Ti₂SnO₆ (titanium tin oxide) (P4₂/mnm, #136) by an optimally tuned hybrid (PBE-based, with a spin-orbit correction) => calculated E_g,dir − E_g,fund (OT hybrid functional) 0.00 eV
SrAg2SnS4 (I222) by an optimally tuned hybrid (PBE-based, with a spin-orbit correction) => calculated E_g,dir − E_g,fund (OT hybrid functional) 0.76 eV